First-principles data

Calculations on a bilayer of boron phosphide on MoSSe (Se-Mo-S from the bottom) midway between AbA Bc and AbA Ca stacking (stacking written from the bottom layer up, anion sites capitalized, lattice mismatch fully accommodated by strain) with optB86b-vdW (remark: not checked against measurements) yield an electrostatic potential step (vacuum above minus below) of -530.5 mV.
With rev-vdW-DF2, we obtain for ZrSSe (S-Zr-Se from the top) on PtSe2 in the AbC AbC stacking (stacking written from the bottom layer up, anion sites capitalized, lattice mismatch fully accommodated by strain) (remark: not checked against measurements) an electrostatic potential step (vacuum above minus below) of 12.3 mV, an interlayer shear mode of rigid layers of 21.5 cm-1 and an interlayer breathing mode of rigid layers of 31.5 cm-1.
Calculations on a PtSSe (S-Pt-Se from the bottom) on ZrS2 bilayer in AbC CbA stacking (stacking written from the bottom layer up, anion sites capitalized, lattice mismatch fully accommodated by strain) with rev-vdW-DF2 (remark: not checked against measurements) yield an electrostatic potential step (vacuum above minus below) of 878.0 mV.
Calculations on a bilayer of MoSiGeN4 (N-Si-N-Mo-N-Ge-N from the bottom) on MoSi2N4 midway between AbBcBbA BaAcAaB and AbBcBbA CbBaBbC stacking (stacking written from the bottom layer up, anion sites capitalized, lattice mismatch fully accommodated by strain) with HSE06-D3(BJ) on r²SCAN+rVV10 geometries (remark: not checked against measurements) yield an electrostatic potential step (vacuum above minus below) of -587.9 mV.
With optB86b-vdW, we obtain for an antiparallel bilayer of H-WTe2 on PtS2 in AbC AcA stacking (stacking written from the bottom layer up, anion sites capitalized, lattice mismatch fully accommodated by strain) (remark: not checked against measurements) an electrostatic potential step (vacuum above minus below) of 502.1 mV, an interlayer shear mode of rigid layers of 20.5 cm-1 and an interlayer breathing mode of rigid layers of 26.9 cm-1.
Calculations on AbC BaC-stacked PtSSe on HfS2, with PtSSe ordered S-Pt-Se from the bottom (stacking written from the bottom layer up, anion sites capitalized, lattice mismatch fully accommodated by strain) with rev-vdW-DF2 (remark: not checked against measurements) yield an electrostatic potential step (vacuum above minus below) of 493.6 mV, an interlayer shear mode of rigid layers of 14.4 cm-1 and an interlayer breathing mode of rigid layers of 28.2 cm-1.
Calculations on a bilayer of SnSSe (S-Sn-Se from the bottom) on GaSe midway between AbbA BcA and AbbA CaB stacking (stacking written from the bottom layer up, anion sites capitalized, lattice mismatch fully accommodated by strain) with HSE06-D3(BJ) on r²SCAN+rVV10 geometries (remark: not checked against measurements) yield an electrostatic potential step (vacuum above minus below) of 280.4 mV.
With optB86b-vdW, we obtain for AbC CaB-stacked SnSSe on ZrSe2, with SnSSe ordered S-Sn-Se from the bottom (stacking written from the bottom layer up, anion sites capitalized, lattice mismatch fully accommodated by strain) (remark: not checked against measurements; rough, as the gap is nearly or fully closed) an electrostatic potential step (vacuum above minus below) of 374.4 mV.